DFT results

| Crystal | Symmetry | System | Theory | Remark | Result |
|---|---|---|---|---|---|
| macedonite (PbTiO3) | - | arsenic substitutional on oxygen (As_{O}) (1-fold site), 1/18 substitution | LDA | doubtful: it includes the strain energy of another functional's geometry | substitution energy E_sub 6.41 eV |
| Bi2Sb2STe5 | P2/m, #10 | - | r2SCAN+D3(BJ) | - | volume per atom 32.4 Å^3/atom |
| Rb2WClBr5 | I4mm, #107 | neutral tungsten monovacancy (V_{W}), 36 atoms per supercell | WC | doubtful: a missing or small moment may come from starting with too little spin, or none | electronic density of states near the Fermi level (within about 0.4 eV) 0.650 states/eV per atom |
| CuAg3Sn2S4Se2 | P1, #1 | - | r²SCAN | - | mixing energy relative to Ag2SnS2Se and Cu2SnS2Se in the Cmc21 structure 1.423 meV per atom |